Simulation summary

With SevenNet-0 (machine-learned potential), we obtain for Ba₃Pb₃Sr₂Ta₄O₁₈ (P-6) a G_H of 13.36 GPa, a Hill-averaged Young's modulus of 37.97 GPa, a frequency of the highest optical mode at Γ in the computed cell of 777.3 cm⁻¹, an energy of mixing ΔE_mix (reference states: Ba₃SrTa₂O₉ and Pb₃SrTa₂O₉, both in space group P63/m) of 2.833 meV per atom, a ν_H of 0.420 and an aggregate compressional wave velocity V_P of 3.654 km s⁻¹.
Calculations on Sc6Sn2O (P-3m1) with BLYP yield a mean atomic volume of 21 A^3/atom.